* Al substituting for Hf at the (101) twin boundary in monoclinic HfO2, substituting for Hf 3.5 Å from the boundary plane, charge -1, one solute atom per 0.82 nm²: r2SCAN meta-GGA (remark: not checked against measurements; no finite-size charge correction) segregation energy from a substitutional site in bulk HfO2 (negative if bound) 0.06 eV